r2SCAN+rVV10 run on zinc blende GaN co-doped with 25% Sr and 25% Ge on the cation sites, 0 GPa, Ga24Sr12Ge12N48 quasirandom supercell, single configuration finished: mean net Bader charge of Ga = 1.59 e, mean net Bader charge of Ge = 1.98 e, mean net Bader charge of Sr = 1.45 e, mean net Bader charge of N = -1.65 e
r2SCAN+rVV10 run on P42/nmc tetragonal ZrO2, Ga on 12.5% of cation sites, compensating O vacancies on 3.12% of O sites, epitaxially strained to the (111) plane of the polar phase at 0% biaxial strain, in its own lowest-energy orientation, single Zr28Ga4O62 SQS (remark: the tetragonal cell is distorted, and is tetragonal only on average) finished: mean net Bader charge of Ga = 1.97 e, mean net Bader charge of Zr = 2.69 e, mean net Bader charge of O = -1.34 e
r2SCAN+rVV10 run on Ga:Hf0.75Zr0.25O2 in the antipolar Pbca phase, 6.25 cation% Ga, with compensating V_O on 1.56% of O sites, 0 GPa, Hf23Zr7Ga2O63 quasirandom supercell, single configuration finished: mean net Bader charge of Ga = 2.00 e, mean net Bader charge of Hf = 2.73 e, mean net Bader charge of Zr = 2.68 e, mean net Bader charge of O = -1.36 e
r2SCAN+rVV10 run on layered hexagonal (held flat) GaN with Li on 8.33% of the cation sites and Ti on 16.7% of the cation sites, stress-free, one quasi-random Ga36Ti8Li4N48 cell finished: mean net Bader charge of Ga = 1.70 e, mean net Bader charge of Ti = 2.06 e, mean net Bader charge of Li = 0.88 e, mean net Bader charge of N = -1.69 e
r2SCAN+rVV10 run on (Li, Si) co-doped layered hexagonal GaN with 4.17% Li and 8.33% Si on the cation sites, layers held flat, 0 GPa, Ga42Si4Li2N48 quasirandom supercell, single configuration finished: mean net Bader charge of Ga = 1.71 e, mean net Bader charge of Si = 3.13 e, mean net Bader charge of Li = 0.88 e, mean net Bader charge of N = -1.79 e
r2SCAN+rVV10 run on zinc blende GaN co-doped with 4.17% Li and 4.17% Nb on the cation sites, 0 GPa, Ga44Li2Nb2N48 quasirandom supercell, single configuration finished: mean net Bader charge of Ga = 1.65 e, mean net Bader charge of Nb = 2.36 e, mean net Bader charge of Li = 0.87 e, mean net Bader charge of N = -1.65 e
r2SCAN+rVV10 run on (Li, Ta) co-doped layered hexagonal GaN with 4.17% Li and 4.17% Ta on the cation sites, layers held flat, 0 GPa, Ga44Li2Ta2N48 quasirandom supercell, single configuration finished: mean net Bader charge of Ga = 1.70 e, mean net Bader charge of Li = 0.88 e, mean net Bader charge of Ta = 2.57 e, mean net Bader charge of N = -1.70 e
r2SCAN+rVV10 run on rock salt GaN with Zn on 4.17% of the cation sites and Ge on 4.17% of the cation sites, stress-free, one quasi-random Ga44Zn2Ge2N48 cell finished: mean net Bader charge of Ga = 1.76 e, mean net Bader charge of Ge = 2.13 e, mean net Bader charge of Zn = 1.23 e, mean net Bader charge of N = -1.75 e
r2SCAN+rVV10 run on antipolar orthorhombic Pbca ZrO2 with cation fractions of 9.38% gallium and 9.38% vanadium, 0 GPa, Zr26Ga3V3O64 quasirandom supercell, single configuration finished: mean net Bader charge of Ga = 2.02 e, mean net Bader charge of Zr = 2.69 e, mean net Bader charge of V = 2.32 e, mean net Bader charge of O = -1.29 e
r2SCAN+rVV10 run on antipolar orthorhombic Pbca HfO2 with cation fractions of 9.38% gallium and 9.38% vanadium, 0 GPa, Hf26Ga3V3O64 quasirandom supercell, single configuration finished: mean net Bader charge of Ga = 2.02 e, mean net Bader charge of Hf = 2.73 e, mean net Bader charge of V = 2.33 e, mean net Bader charge of O = -1.31 e